## indium arsenide, substitutional Zn on the In site (Zn_{In}), charge -1
DFT-HSE06 results
remark: its small supercell probably lowers the symmetry
zinc–arsenic distance for the 4 closest arsenic neighbors: 2.51 Å
spring constant along the Zn–As axis for each of the 4 nearest As atoms: 3.6 eV/Å²